Simulation summary

With DFT (LDA), we obtain for L11 PdPt in R-3m, No. 166 (+4.5% shear strain between [11-20] and [0001]) a density of states within about 0.2 eV of the Fermi level of 1.760 states/eV per atom, a mean Fermi velocity of 3.620 10⁵ m/s, an energy relative to the unstrained cell of 5.128 meV/atom and a shear stress of 2.583 GPa.